1. interstitial O atom close to the interface of amorphous HfO2 with single-layer MoS2, 0.4 Å into the monolayer MoS2 from interface 1, bonded to 3 Hf at charge +1, bonded to 3 Hf at charge -2: HSE06+D3(BJ) (remark: one site in one model; the defect moves or rebonds away from this site; its depth differs with its charge; this method missed its lab check) isotropic O-17 hyperfine coupling of the atom with the most spin (charge state +1) -52.9 MHz
2. interstitial O near the interface of amorphous ZrO2 on amorphous SiO2, 0.6 Å into the amorphous ZrO2 from interface 1, bonded to 2 O at charge +2, bonded to 2 Si + 1 Zr at charge -2: HSE06 (remark: one site in one model; the defect moves or rebonds away from this site; its depth differs with its charge; this method missed its lab check) isotropic O-17 hyperfine coupling of the atom with the most spin (charge state -1) -43.1 MHz